Q: What does rigid-ion Morse (force field) give for fluorite-type germanium dioxide?
A: The energy relative to the Pa-3 structure is 421.8 meV/atom.